Calculated properties

At the DFT-PBE level, As_Si in A15 V3Si in Pm-3n, No. 223 (25% As doping) (remark: doubtful) shows a D(E) averaged from about 0.4 eV below to about 0.4 eV above EF of 1.050 states/eV per atom. According to DFT (LDA), hexagonal Ge3C in P63mc, No. 186 has a D(E) averaged from about 0.4 eV below to about 0.4 eV above EF of 0.162 states/eV per atom. At the SCAN level, neutral V_O (site 2 of 3) in orthorhombic Ir3RuO8 in Cmmm, No. 65 (simulation box of 24 atoms) shows a D(E) averaged from about 0.4 eV below to about 0.4 eV above EF of 0.467 states/eV per atom. According to SCAN, nisbite (NiSb2) has a D(E) averaged from about 0.4 eV below to about 0.4 eV above EF of 0.418 states/eV per atom.